{"compound": "α-cristobalite SiO2(101) with a single-silanol density of 4.9 nm⁻²", "system": "band of the Hf-O stretch of OH bonded to Hf (the lower in wavenumber of 2 such; one mode per cell) at the reacting site after the step O-HfCl2(OH)* + H2O → O-HfCl(OH)2* + HCl (earlier: HfCl4 binds at O-H and loses Cl as HCl, then H2O replaces the grafted group's Cl with OH, releasing HCl), 1.6 nm² cell", "method": "r²SCAN+rVV10", "remark": "not checked against measurements; the product may have lower forms", "absolute IR intensity A per cell (E-field perpendicular to the surface) [km/mol]": 0.8}
{"compound": "oxygen vacancy near the interface of silicon (001) with Si4O5N2", "system": "4.7 Å into the amorphous Si4O5N2 from interface 1, at a site bonded to 2 Si", "method": "TASK", "remark": "one site in one model; shallow levels aren't counted; the defect moves or rebonds away from this site; its rebonding leaves an atom further out short of a bond", "stable charge state at the Si VBM [e]": 1, "stable charge state at the Si CBM [e]": 0.00}
{"compound": "reaction NiCp2* → Ni(cyclo[CCHCHCHCH])(Cp)* + H* on Ni/Si-terminated NiSi(111) precovered with 7.8 Ni per nm²", "system": "1.54 nm² cell", "method": "RPBE//rev-vdW-DF2", "remark": "the barrier may be far too high, as the path may not begin at the reactant's lowest pose; it binds differently on the clean surface", "coverage-induced shift of the transition-state energy from its clean-surface value, both relative to the gas phase [eV]": -0.56}
{"compound": "the reaction Al(CH3)2* + MoO2I2* → Al(CH3)2I* + MoO2I* on Mo(111)", "method": "harmonic transition-state theory on r²SCAN+rVV10//rev-vdW-DF2", "remark": "the same calculation in rev-vdW-DF2 missed its lab check on barriers; a bond is so stretched that an adsorbate may be little more than its pieces; the barrier may be far too high, as the path may not begin at the reactant's lowest pose; the path's real top is probably higher; only an estimate, as no saddle converged", "lg(kf/s⁻¹) at 200 °C, site-normalised, unit coverages": -5.3, "lg(kf/s⁻¹) at 300 °C, site-normalised, unit coverages": -2.3, "lg(kf/s⁻¹) at 400 °C, site-normalised, unit coverages": -0.1}
{"compound": "Zn_Hf point defect close to the interface of amorphous HfO2 on amorphous InGaZn4O7", "system": "1.1 Å into the amorphous HfO2 from interface 2, at a site bonded to 6 O", "method": "HSE06", "remark": "one site in one model; shallow levels aren't counted", "energetically favored charge state with the Fermi level at the top of the valence band of amorphous InGaZn4O7 [e]": 0.00, "equilibrium charge state at EF = EC in a-InGaZn4O7 [e]": -2}
{"compound": "a single Ta adatom on Al(111) under 3% of biaxial tension", "method": "PBEsol", "remark": "not checked against measurements", "Ed (hopping, easiest direction) [eV]": 0.460, "exchange-mechanism migration barrier of the adatom at the surface [eV]": 0.126}
{"compound": "ferroelectric SrBi2Ta2O9", "system": "Ir_Sr", "method": "HSE06", "remark": "spin-orbit coupling matters here, and is left out; less sure for a partly filled d or f shell; the host's gap is unsure", "ε(3+/2+) − Ev [eV]": 1.06, "Ec − ε(3+/2+) [eV]": 2.70, "ε(2+/+) − Ev [eV]": 1.32, "Ec − ε(2+/+) [eV]": 2.44, "ε(+/-) − Ev [eV]": 2.74, "Ec − ε(+/-) [eV]": 1.02}
{"compound": "TaN", "space_group": "P-62m", "system": "Mo_Ta, the lowest of the inequivalent sites, rich limits set by the pure elements or spontaneous vacancies, ignoring other compounds", "method": "PBEsol on r²SCAN geometries", "remark": "not checked against measurements; may not be converged with the cell's size", "Mo impurity formation energy in the Ta-rich limit, referenced to bulk Mo [eV]": 1.66, "Mo impurity formation energy in the N-rich limit, referenced to bulk Mo [eV]": -1.02}